Simulation summary

a search for surface states (r2SCAN) gives Ba<sub>2</sub>Bi<sub>2</sub>O<sub>5</sub> (barium bismuth oxide) in P2<sub>1</sub>/c, monoclinic a theoretical in-gap extent of unoccupied surface states below the bulk CBM of 0.00 eV, a theoretical band gap narrowing due to occupied surface states of 0.00 eV and a theoretical part of the energy gap E<sub>g</sub> taken up by surface states of 0.00 eV.
a search for surface states (r2SCAN+rVV10) gives Ag<sub>2</sub>Ga<sub>2</sub>Te<sub>3</sub>S in C2, monoclinic (remark: may differ on a face or cut of like energy) a theoretical in-gap extent of unoccupied surface states below the bulk CBM of 0.00 eV, a theoretical band gap narrowing due to occupied surface states of 0.00 eV and a theoretical part of the energy gap E<sub>g</sub> taken up by surface states of 0.00 eV.
a search for surface states (r2SCAN) predicts that Sr2CdSbP in Cmc21 has a theoretical in-gap extent of unoccupied surface states below the bulk CBM of 0.00 eV, a theoretical band gap narrowing due to occupied surface states of 0.00 eV and a theoretical part of the energy gap E<sub>g</sub> taken up by surface states of 0.00 eV.
a search for surface states (r2SCAN) gives lanthanum zirconate pyrochlore (remark: a learned potential puts a cut that couldn't be used 0.40 J/m² lower) a theoretical in-gap extent of unoccupied surface states below the bulk CBM of 1.39 eV, a theoretical band gap narrowing due to occupied surface states of 0.77 eV and a theoretical part of the energy gap E<sub>g</sub> taken up by surface states of 2.16 eV.
a search for surface states (r2SCAN) predicts that kesterite ZnAg₂GeS₄ (remark: may differ on a face or cut of like energy; a learned potential puts a cut that couldn't be used 0.11 J/m² lower) has a theoretical in-gap extent of unoccupied surface states below the bulk CBM of 0.00 eV, a theoretical band gap narrowing due to occupied surface states of 0.37 eV and a theoretical part of the energy gap E<sub>g</sub> taken up by surface states of 0.37 eV.
a search for surface states (r2SCAN) predicts that SrLa<sub>2</sub>Sc<sub>2</sub>O<sub>7</sub> (strontium lanthanum scandium oxide) in I4/mmm, tetragonal (remark: may differ on a face or cut of like energy) has a theoretical in-gap extent of unoccupied surface states below the bulk CBM of 0.00 eV, a theoretical band gap narrowing due to occupied surface states of 0.13 eV and a theoretical part of the energy gap E<sub>g</sub> taken up by surface states of 0.14 eV.
a search for surface states (r2SCAN+rVV10) gives BaMg2P2 in P-3m1 a theoretical in-gap extent of unoccupied surface states below the bulk CBM of 0.00 eV, a theoretical band gap narrowing due to occupied surface states of 0.00 eV and a theoretical part of the energy gap E<sub>g</sub> taken up by surface states of 0.00 eV.
a search for surface states (r2SCAN) predicts that In7AlAs8 in F-43m has a theoretical in-gap extent of unoccupied surface states below the bulk CBM of 0.00 eV, a theoretical band gap narrowing due to occupied surface states of 0.00 eV and a theoretical part of the energy gap E<sub>g</sub> taken up by surface states of 0.00 eV.
a search for surface states (r2SCAN) gives InGaN2 in I-42d (remark: may differ on a face or cut of like energy) a theoretical in-gap extent of unoccupied surface states below the bulk CBM of 0.00 eV, a theoretical band gap narrowing due to occupied surface states of 0.10 eV and a theoretical part of the energy gap E<sub>g</sub> taken up by surface states of 0.10 eV.
a search for surface states (r2SCAN) gives Sm<sub>2</sub>HgO<sub>4</sub> (samarium mercury oxide) in C2/m, monoclinic (remark: may differ on a face or cut of like energy; 4f levels left out) a theoretical in-gap extent of unoccupied surface states below the bulk CBM of 0.00 eV, a theoretical band gap narrowing due to occupied surface states of 0.20 eV and a theoretical part of the energy gap E<sub>g</sub> taken up by surface states of 0.20 eV.
a search for surface states (r2SCAN) predicts that aluminum arsenite in R-3, rhombohedral has a theoretical in-gap extent of unoccupied surface states below the bulk CBM of 0.00 eV, a theoretical band gap narrowing due to occupied surface states of 0.00 eV and a theoretical part of the energy gap E<sub>g</sub> taken up by surface states of 0.00 eV.
a search for surface states (r2SCAN+rVV10) gives TlHoS<sub>2</sub> (thallium holmium sulfide) in R-3m, rhombohedral (remark: 4f levels left out) a theoretical in-gap extent of unoccupied surface states below the bulk CBM of 0.00 eV, a theoretical band gap narrowing due to occupied surface states of 0.00 eV and a theoretical part of the energy gap E<sub>g</sub> taken up by surface states of 0.00 eV.
a search for surface states (r2SCAN) predicts that IrP<sub>3</sub>O<sub>9</sub> in P-1, triclinic (remark: may differ on a face or cut of like energy) has a theoretical in-gap extent of unoccupied surface states below the bulk CBM of 1.43 eV, a theoretical band gap narrowing due to occupied surface states of 0.19 eV and a theoretical part of the energy gap E<sub>g</sub> taken up by surface states of 1.61 eV.
a search for surface states (r2SCAN) predicts that SrMg2As2 in P-3m1 has a theoretical in-gap extent of unoccupied surface states below the bulk CBM of 0.00 eV, a theoretical band gap narrowing due to occupied surface states of 0.00 eV and a theoretical part of the energy gap E<sub>g</sub> taken up by surface states of 0.00 eV.
a search for surface states (r2SCAN) predicts that Cu2InAlTeS3 in P1 (remark: may differ on a face or cut of like energy) has a theoretical in-gap extent of unoccupied surface states below the bulk CBM of 0.00 eV, a theoretical band gap narrowing due to occupied surface states of 0.00 eV and a theoretical part of the energy gap E<sub>g</sub> taken up by surface states of 0.00 eV.
a search for surface states (r2SCAN) predicts that Ba2UO5 in C2/c (remark: may differ on a face or cut of like energy) has a theoretical in-gap extent of unoccupied surface states below the bulk CBM of 0.00 eV, a theoretical band gap narrowing due to occupied surface states of 0.06 eV and a theoretical part of the energy gap E<sub>g</sub> taken up by surface states of 0.06 eV.
a search for surface states (r2SCAN) gives YAlN2 in Pmc21 (remark: may differ on a face or cut of like energy) a theoretical in-gap extent of unoccupied surface states below the bulk CBM of 0.50 eV, a theoretical band gap narrowing due to occupied surface states of 0.00 eV and a theoretical part of the energy gap E<sub>g</sub> taken up by surface states of 0.50 eV.
a search for surface states (r2SCAN+rVV10) gives CdAl<sub>4</sub>As<sub>4</sub>Se in R3m, rhombohedral (remark: may differ on a face or cut of like energy) a theoretical in-gap extent of unoccupied surface states below the bulk CBM of 0.43 eV, a theoretical band gap narrowing due to occupied surface states of 0.00 eV and a theoretical part of the energy gap E<sub>g</sub> taken up by surface states of 0.43 eV.
a search for surface states (r2SCAN) gives ruarsite (RuAsS) (remark: may differ on a face or cut of like energy) a theoretical in-gap extent of unoccupied surface states below the bulk CBM of 0.18 eV, a theoretical band gap narrowing due to occupied surface states of 0.50 eV and a theoretical part of the energy gap E<sub>g</sub> taken up by surface states of 0.68 eV.
a search for surface states (r2SCAN) predicts that stannite Cu<sub>2</sub>CdSiTe<sub>4</sub> has a theoretical in-gap extent of unoccupied surface states below the bulk CBM of 0.00 eV, a theoretical band gap narrowing due to occupied surface states of 0.00 eV and a theoretical part of the energy gap E<sub>g</sub> taken up by surface states of 0.00 eV.
a search for surface states (r2SCAN) gives orthorhombic CaTiO3 in Pnma (remark: may differ on a face or cut of like energy) a theoretical in-gap extent of unoccupied surface states below the bulk CBM of 0.00 eV, a theoretical band gap narrowing due to occupied surface states of 0.24 eV and a theoretical part of the energy gap E<sub>g</sub> taken up by surface states of 0.24 eV.
a search for surface states (r2SCAN+rVV10) gives Cu<sub>2</sub>In<sub>2</sub>Se<sub>3</sub>S in C2, monoclinic (remark: may differ on a face or cut of like energy) a theoretical in-gap extent of unoccupied surface states below the bulk CBM of 0.00 eV, a theoretical band gap narrowing due to occupied surface states of 0.00 eV and a theoretical part of the energy gap E<sub>g</sub> taken up by surface states of 0.00 eV.
a search for surface states (r2SCAN+rVV10) gives ZnInAsSe in R3m, rhombohedral (remark: may differ on a face or cut of like energy) a theoretical in-gap extent of unoccupied surface states below the bulk CBM of 0.00 eV, a theoretical band gap narrowing due to occupied surface states of 0.00 eV and a theoretical part of the energy gap E<sub>g</sub> taken up by surface states of 0.00 eV.
a search for surface states (r2SCAN) gives boron in Pnnm, orthorhombic (remark: may differ on a face or cut of like energy) a theoretical in-gap extent of unoccupied surface states below the bulk CBM of 0.66 eV, a theoretical band gap narrowing due to occupied surface states of 0.29 eV and a theoretical part of the energy gap E<sub>g</sub> taken up by surface states of 0.95 eV.
a search for surface states (r2SCAN) predicts that cubic Pb<sub>2</sub>MgTeO<sub>6</sub> (remark: may differ on a face or cut of like energy; the crystal distorts in a learned potential) has a theoretical in-gap extent of unoccupied surface states below the bulk CBM of 0.06 eV, a theoretical band gap narrowing due to occupied surface states of 0.00 eV and a theoretical part of the energy gap E<sub>g</sub> taken up by surface states of 0.06 eV.
a search for surface states (r2SCAN) predicts that alarsite (aluminium arsenate) has a theoretical in-gap extent of unoccupied surface states below the bulk CBM of 0.21 eV, a theoretical band gap narrowing due to occupied surface states of 0.20 eV and a theoretical part of the energy gap E<sub>g</sub> taken up by surface states of 0.41 eV.
a search for surface states (r2SCAN+rVV10) predicts that ZnInPTe in R3m, rhombohedral has a theoretical in-gap extent of unoccupied surface states below the bulk CBM of 0.00 eV, a theoretical band gap narrowing due to occupied surface states of 0.02 eV and a theoretical part of the energy gap E<sub>g</sub> taken up by surface states of 0.02 eV.
a search for surface states (r2SCAN) predicts that hexagonal YGaO3 in P63cm has a theoretical in-gap extent of unoccupied surface states below the bulk CBM of 0.00 eV, a theoretical band gap narrowing due to occupied surface states of 0.35 eV and a theoretical part of the energy gap E<sub>g</sub> taken up by surface states of 0.35 eV.
a search for surface states (r2SCAN+rVV10) predicts that terbium(III) selenide in Pnma, orthorhombic (remark: may differ on a face or cut of like energy; 4f levels left out) has a theoretical in-gap extent of unoccupied surface states below the bulk CBM of 0.00 eV, a theoretical band gap narrowing due to occupied surface states of 0.00 eV and a theoretical part of the energy gap E<sub>g</sub> taken up by surface states of 0.00 eV.
a search for surface states (r2SCAN+rVV10) predicts that SrSnS<sub>3</sub> (strontium tin sulfide) in Pnma, orthorhombic (remark: may differ on a face or cut of like energy) has a theoretical in-gap extent of unoccupied surface states below the bulk CBM of 0.00 eV, a theoretical band gap narrowing due to occupied surface states of 0.33 eV and a theoretical part of the energy gap E<sub>g</sub> taken up by surface states of 0.33 eV.
a search for surface states (r2SCAN) gives AcAlO<sub>3</sub> (actinium aluminum oxide) in Pm-3m, cubic (remark: may differ on a face or cut of like energy) a theoretical in-gap extent of unoccupied surface states below the bulk CBM of 0.00 eV, a theoretical band gap narrowing due to occupied surface states of 0.12 eV and a theoretical part of the energy gap E<sub>g</sub> taken up by surface states of 0.12 eV.
a search for surface states (r2SCAN) predicts that Ba<sub>2</sub>Cu<sub>2</sub>HfSe<sub>5</sub> (barium copper hafnium selenide) in C2/m, monoclinic (remark: may differ on a face or cut of like energy) has a theoretical in-gap extent of unoccupied surface states below the bulk CBM of 0.00 eV, a theoretical band gap narrowing due to occupied surface states of 0.00 eV and a theoretical part of the energy gap E<sub>g</sub> taken up by surface states of 0.00 eV.